## antipolar orthorhombic (Pbca) ZrO₂ doped with 18.8 cat.% Yb, charge-compensated by oxygen vacancies on 4.69% of the O sites, fully relaxed Zr₂₆Yb₆O₆₁ supercell, one special quasi-random structure
HSE06 on r2SCAN+rVV10 geometries results
remark: not checked against measurements; the polar phase is strongly distorted; a more distorted form of the stress-free antipolar phase is lower
energy referenced to the polar Pca21 structure: 4.1 meV per formula unit

## HfO₂ with the monoclinic P21/c structure and dual cation substitution by Y (3.12%) and Nb (3.12%), fully relaxed Hf₃₀YNbO₆₄ supercell, one special quasi-random structure
PBEsol results
remark: not checked against measurements
energy referenced to the polar Pca21 structure: -57.2 meV per formula unit

## antipolar orthorhombic (Pbca) HfO₂ co-doped with 3.12 cat.% Al and 3.12 cat.% Nb, fully relaxed Hf₃₀AlNbO₆₄ supercell, one special quasi-random structure
PBEsol results
remark: not checked against measurements
energy referenced to the polar Pca21 structure: -12.3 meV per formula unit

## antipolar orthorhombic Pbca Hf₀.₅Zr₀.₅O₂ with 3.12% uncompensated O vacancies on the O sites, fully relaxed Hf₁₆Zr₁₆O₆₂ supercell, one special quasi-random structure
PBEsol results
remark: not checked against measurements
energy referenced to the polar Pca21 structure: -16.4 meV per formula unit

## tetragonal (P42/nmc) Hf₀.₅Zr₀.₅O₂:Al with Al at a cation-site fraction of 6.25% and compensating V_O at an O-site fraction of 1.56%, fully relaxed Hf₁₅Zr₁₅Al₂O₆₃ supercell, one special quasi-random structure
r²SCAN results
remark: the same calculation in r2SCAN+rVV10 missed its lab check; the tetragonal cell has distorted in this method
energy referenced to the polar Pca21 structure: 13.9 meV per formula unit

## tetragonal (P42/nmc) ZrO2 with Ge on 6.25% of the cation sites, stress-free, one quasi-random Zr30Ge2O64 cell
PBEsol results
remark: the same calculation in r2SCAN+rVV10 missed its lab check
energy referenced to the polar Pca21 structure: -15.5 meV per formula unit

## (Al, Y)-codoped ZrO₂ in the antipolar Pbca structure (3.12% and 3.12% cation substitution, respectively, with compensating vacancies at 1.56% of O sites), fully relaxed Zr₃₀AlYO₆₃ supercell, one special quasi-random structure
PBEsol results
remark: not checked against measurements
energy referenced to the polar Pca21 structure: -10.2 meV per formula unit

## tetragonal ZrO₂ (P42/nmc) whose cation sites are 6.25% Y and 3.12% Si and whose O sites are 1.56% vacant for charge compensation, fully relaxed Zr₂₉Y₂SiO₆₃ supercell, one special quasi-random structure
PBEsol results
remark: the same calculation in r2SCAN+rVV10 missed its lab check
energy referenced to the polar Pca21 structure: -28.3 meV per formula unit

## non-polar orthorhombic (Pbcn) ZrO2 with Sn on 25% of the cation sites, stress-free, one quasi-random Zr24Sn8O64 cell
HSE06 on r2SCAN+rVV10 geometries results
remark: not checked against measurements
energy referenced to the polar Pca21 structure: -46.9 meV per formula unit

## lanthanum and tantalum co-doped tetragonal-phase HfO₂ (P42/nmc), at 12.5% and 12.5% of cation sites, respectively, fully relaxed Hf₂₄La₄Ta₄O₆₄ supercell, one special quasi-random structure
HSE06 on r2SCAN+rVV10 geometries results
remark: the same calculation in r2SCAN+rVV10 missed its lab check; the polar phase is strongly distorted; the tetragonal cell is distorted, and is tetragonal only on average
energy referenced to the polar Pca21 structure: 6.6 meV per formula unit

## tetragonal HfO₂ (P42/nmc) whose cation sites are 3.12% Y and 3.12% Gd and whose O sites are 1.56% vacant for charge compensation, fully relaxed Hf₃₀YGdO₆₃ supercell, one special quasi-random structure
r²SCAN results
remark: the same calculation in r2SCAN+rVV10 missed its lab check; the tetragonal cell has distorted in this method
energy referenced to the polar Pca21 structure: 42.9 meV per formula unit

## antipolar orthorhombic (Pbca) Hf0.5Zr0.5O2 with Ge on 6.25% of the cation sites and uncompensated vacancies on 1.56% of the O sites, stress-free, one quasi-random Hf15Zr15Ge2O63 cell
LDA results
remark: not checked against measurements
energy referenced to the polar Pca21 structure: -11.8 meV per formula unit

## Ce-doped tetragonal Hf₀.₅Zr₀.₅O₂ (P42/nmc) with 12.5% of the cation sites substituted, fully relaxed Hf₁₄Zr₁₄Ce₄O₆₄ supercell, one special quasi-random structure
r²SCAN results
remark: the same calculation in r2SCAN+rVV10 missed its lab check; the tetragonal cell has distorted in this method
energy referenced to the polar Pca21 structure: 33.3 meV per formula unit

## monoclinic (P21/c) ZrO₂ with Gd on 6.25% and Ce on 3.12% of cation sites and compensating vacancies on 1.56% of O sites, fully relaxed Zr₂₉Gd₂CeO₆₃ supercell, one special quasi-random structure
LDA results
remark: not checked against measurements
energy referenced to the polar Pca21 structure: -15.8 meV per formula unit

## antipolar orthorhombic (Pbca) HfO2 with Gd on 12.5% of the cation sites and compensating vacancies on 3.12% of the O sites, stress-free, one quasi-random Hf28Gd4O62 cell
r²SCAN results
remark: not checked against measurements
energy referenced to the polar Pca21 structure: -2.0 meV per formula unit

## monoclinic (P21/c) ZrO₂ with La on 6.25% and Ga on 6.25% of cation sites and compensating vacancies on 3.12% of O sites, fully relaxed Zr₂₈La₂Ga₂O₆₂ supercell, one special quasi-random structure
HSE06 on r2SCAN+rVV10 geometries results
remark: not checked against measurements; the polar phase is strongly distorted
energy referenced to the polar Pca21 structure: -34.2 meV per formula unit